| compound | case | functional | remark | result |
|---|---|---|---|---|
| clean (100) surface of TiN | reaction [C2H5O]* + Ru(dmbd)(CO)3 → [C2H5O]Ru(dmbd)(CO)2* + CO (Ru(dmbd)(CO)3 = tricarbonyl(2,3-dimethylbutadiene)ruthenium) at a full inhibitor layer of ethanol (bound by EtOH → C2H5O* + ½ H2; 6.7 per nm²), 1.78 nm² supercell, gas pressure 10 Pa | transition-state theory on r2SCAN+rVV10 | not checked against measurements; from a constrained structure, not a true saddle; with estimated vibrations | log10 of the forward prefactor in s⁻¹ at 250 °C, with the adsorbed state as the initial state 11.1; log k (base 10, k in s⁻¹) for the surface reaction from the adsorbed state at 250 °C -39.5 |
| a-Ta₂O₅ (4.7 OH/nm²) | reaction O-H* + MoCl5 → O-MoCl4* + HCl at a full inhibitor layer of butanethiol (bound by BuSH + OH* → C4H9S* + H2O; 3.1 per nm²), less one molecule per cell,, 1.27 nm² supercell, gas pressure 10 Pa | transition-state theory on r2SCAN+rVV10 | not checked against measurements; from a constrained structure, not a true saddle; one patch of a glass that a learned potential made; the products lie above the transition state; the slab has a lower form; with estimated vibrations | log10 of the forward prefactor in s⁻¹ at 400 °C, with the adsorbed state as the initial state 13.0 |
| bare Ru(0001) surface | reaction Ru(cymene)(chd) → Ru(cymene)* + chd* (Ru(cymene)(chd) = (1,3-cyclohexadiene)(p-cymene)ruthenium) at a full inhibitor layer of acetic acid (bound by AcOH → C2H3O2* + ½ H2; 7.6 per nm²), less one molecule per cell,, 1.57 nm² supercell, gas pressure 10 Pa | transition-state theory on r2SCAN+rVV10 | not checked against measurements; a surface atom is drawn up, over an unknown barrier; from a constrained structure, not a true saddle; its electronic state is in doubt; with estimated vibrations | log10 of the forward prefactor in s⁻¹ at 250 °C, with the adsorbed state as the initial state 12.3; log k (base 10, k in s⁻¹) for the surface reaction from the adsorbed state at 250 °C -55.7 |
| Si(100)-(2×1), with one H on each dimer atom | reaction Hf(MeCp)2Me2 → Hf(MeCp)2Me* + Me* (opening one of the surface's Si-Si bonds; Hf(MeCp)2Me2 = dimethylbis(methylcyclopentadienyl)hafnium), 1.18 nm² cell, gas at 10 Pa | transition-state theory on r2SCAN+rVV10 | this method missed its lab check on sticking probabilities; a lower path may exist; a structure isn't fully relaxed; crowded by its periodic images; with estimated vibrations | log10 of the forward prefactor in s⁻¹ at 250 °C, with the adsorbed state as the initial state 11.8; log k (base 10, k in s⁻¹) for the surface reaction from the adsorbed state at 250 °C -5.9 |
| a-HfO₂ (6.7 OH/nm²) | reaction O-H* + Hf(NMe2)4 → O-Hf(NMe2)3* + HNMe2 (Hf(NMe2)4 = tetrakis(dimethylamido)hafnium) at a full inhibitor layer of 3-hexyne (bound by hexyne + H* → C6H11*; 2.5 per nm²), 1.19 nm² supercell, gas pressure 10 Pa | transition-state theory on r2SCAN+rVV10 | not checked against measurements; a surface atom is drawn up, over an unknown barrier; an unconfirmed saddle; one patch of a glass that a learned potential made; the top may be a constrained point on the way into the layer; with estimated vibrations | log10 of the forward prefactor in s⁻¹ at 250 °C, with the adsorbed state as the initial state 9.8; log k (base 10, k in s⁻¹) for the surface reaction from the adsorbed state at 250 °C -5.0 |
| a-SiO₂ (4.1 OH/nm²) | reaction O-[C5H13O2Si]* + MoCl5 → O-MoCl4* + [C5H13O2Si]Cl at a full inhibitor layer of trimethoxy(propyl)silane (bound by Si(nPr)(OMe)3 + H* → SiC5H13O2* + CH4O; 2.8 per nm²), less one molecule per cell,, 1.45 nm² supercell, gas pressure 10 Pa | transition-state theory on r2SCAN+rVV10 | not checked against measurements; one patch of a glass that a learned potential made; the slab has a lower form; with estimated vibrations | log10 of the forward prefactor in s⁻¹ at 400 °C, with the adsorbed state as the initial state 13.2; log k (base 10, k in s⁻¹) for the surface reaction from the adsorbed state at 400 °C -5.6 |
| β-Si₃N₄(0001) surface with OH and NH densities of 6.0 and 6.0 nm⁻², respectively | reaction O-H* + Ru(chd)(CO)3 → O-Ru(CO)3(chd·H)* (Ru(chd)(CO)3 = tricarbonyl(1,3-cyclohexadiene)ruthenium), 1.50 nm² supercell, gas pressure 10 Pa | transition-state theory on r2SCAN+rVV10 | this method missed its lab check on sticking probabilities; a lower path may exist; the slab has a lower form; with estimated vibrations | log10 of the forward prefactor in s⁻¹ at 250 °C, with the adsorbed state as the initial state 13.2; log k (base 10, k in s⁻¹) for the surface reaction from the adsorbed state at 250 °C 1.5 |
| bare Mo(110) surface | reaction Mo(NtBu)2(NMe2)2 → Mo(NtBu)(NMe2)2* + NtBu* (Mo(NtBu)2(NMe2)2 = bis(tert-butylimido)bis(dimethylamido)molybdenum) at a full inhibitor layer of ethanol (bound by EtOH → C2H5O* + ½ H2; 5.9 per nm²), 1.54 nm² supercell, gas pressure 10 Pa | transition-state theory on r2SCAN+rVV10 | not checked against measurements; a structure isn't fully relaxed; from a constrained structure, not a true saddle; the inhibitors move aside, over an unknown barrier; with estimated vibrations | log10 of the forward prefactor in s⁻¹ at 250 °C, with the adsorbed state as the initial state 9.5; log k (base 10, k in s⁻¹) for the surface reaction from the adsorbed state at 250 °C -35.5 |
| bare W(110) surface | reaction WCl5 → WCl4* + Cl* at a full inhibitor layer of acetic acid (bound by AcOH → C2H3O2* + ½ H2; 7.4 per nm²), less one molecule per cell,, 1.48 nm² supercell, gas pressure 10 Pa | transition-state theory on r2SCAN+rVV10 | not checked against measurements; each molecule is taken to wait as the bound ion; the adsorbed precursor is ionized, so this holds only at about one per cell; the inhibitors move aside, over an unknown barrier; with estimated vibrations | log10 of the forward prefactor in s⁻¹ at 400 °C, with the adsorbed state as the initial state 12.6; log k (base 10, k in s⁻¹) for the surface reaction from the adsorbed state at 400 °C -1.7 |
| Ge(100)-(2×1), with one H on each dimer atom | reaction SiH4 → SiH3* + H*, 1.28 nm² cell, gas at 10 Pa | transition-state theory on r2SCAN+rVV10 | this method missed its lab check on sticking probabilities; with estimated vibrations | log10 of the forward prefactor in s⁻¹ at 250 °C, with the adsorbed state as the initial state 12.6; log k (base 10, k in s⁻¹) for the surface reaction from the adsorbed state at 250 °C -5.9 |
| Cu₂O(100) with 5.6×10¹⁴ cm⁻² bridging OH (copper native oxide model) | reaction SiMe2(NMe2)2 → SiMe2(NMe2)* + NMe2* (with further changes of bonds; SiMe2(NMe2)2 = bis(dimethylamino)dimethylsilane), 1.43 nm² supercell, gas pressure 10 Pa | transition-state theory on r2SCAN+rVV10 | this method missed its lab check on sticking probabilities; the saddle covers only part of the step; with estimated vibrations | log10 of the forward prefactor in s⁻¹ at 250 °C, with the adsorbed state as the initial state 12.2; log k (base 10, k in s⁻¹) for the surface reaction from the adsorbed state at 250 °C -2.3 |
| amorphous Si₂N₂O surface terminated with 1.7 NH₂, 3.4 OH and 3.4 NH groups per nm² | reaction O-H* + HfCl4 → O-HfCl3* + HCl at a full inhibitor layer of (dimethylamino)trimethylsilane (bound by SiMe3(NMe2) + H* → SiC3H9* + C2H7N; 2.5 per nm²), 1.18 nm² supercell, gas pressure 10 Pa | transition-state theory on r2SCAN+rVV10 | not checked against measurements; from a constrained structure, not a true saddle; its edge-sharing tetrahedra may be unusually reactive; one patch of a glass that a learned potential made; the slab has a lower form; with estimated vibrations | log10 of the forward prefactor in s⁻¹ at 250 °C, with the adsorbed state as the initial state 13.1; log k (base 10, k in s⁻¹) for the surface reaction from the adsorbed state at 250 °C -7.9 |